First-principles data

| Formula | Symmetry | Functional | Remark | Y2O3–In2O3 mixing energy (P21/m endmembers as reference) [meV atom⁻¹] |
|---|---|---|---|---|
| Y7InO12 | Pm | revTPSS | doubtful: it includes the strain energy of another functional's geometry | 14.85 |
| YIn3O6 | Pm | revTPSS | doubtful: it includes the strain energy of another functional's geometry | 3.611 |
| yttrium indate (YInO3) | Pm | PBEsol | doubtful: the cell and its end members may not have kept one structure | 21.35 |